C2H8Ag2ClN5O3S2 in P-1 / r2SCAN+rVV10 / mean Bader charge on chlorine atoms -0.66 e
V2SeS3 in Pm / r2SCAN+rVV10 / mean Bader charge on vanadium atoms 1.53 e / mean Bader charge on selenium atoms -0.60 e / mean Bader charge on sulfur atoms -0.82 e